| Crystal | Symmetry | Method | Result |
|---|---|---|---|
| PbK6Se4 | P6_3mc | r2SCAN+rVV10 | bulk modulus 15 GPa |
| WMgSrBaO6 | F-43m | MPB, on r2SCAN with the gap of HSE06 | least pitch of two waveguides at 450 nm 715 nm |
| Ga2Ag2TeS3 | C2 | G0W0 with spin-orbit coupling | calculated band gap 1.97 eV |
| Al3Mn | P6_3/mmc | r2SCAN+rVV10 | shear modulus 66 GPa; Young's modulus 162 GPa |